Simulation summary

Si(100)(2×1)-Cl, one Cl atop each dimer atom, etch step (*Si)2SiCl2 + Cl2(g) → (*Si)SiCl3 + *SiCl (Cl2 breaking the Si-Si back bond; once the site has reacted with 1 Cl2), surface area of 1.18 nm² per cell | r2SCAN+rVV10 (remark: includes the strain of a crowded layer) | Si-Cl distance at the transition state (a bond that the reaction forms, shorter of two): 3.01 Å | Si-Cl distance at the transition state (a bond that the reaction forms, longer of two): 4.51 Å | Cl-Cl distance at the transition state (a bond that the reaction breaks): 2.05 Å | Si-Si distance at the transition state (a bond that the reaction breaks): 2.56 Å | lower bound on the transition state's imaginary frequency: 55 cm-1